Simulation summary

At the PET-OMATPES scaled to r2SCAN, in a cluster expansion on structures that the potential relaxed and DFT didn't level, Ni<sub>2</sub>Ga<sub>2</sub>Si (space group No. 164) (pair: Ga Si) shows a critical temperature for disordering from a machine-learned interatomic potential's cluster expansion, scaled to density functional theory of 280 K, an onset temperature of the fully disordered phase (DFT-scaled ML-potential cluster expansion) of 1270 K, a proportion of anti-site defects at 1000 K (MLIP-based CE, DFT-scaled) of 57.9 % and a DFT-scaled ordering energy (ML potential cluster expansion) of 10 meV per atom.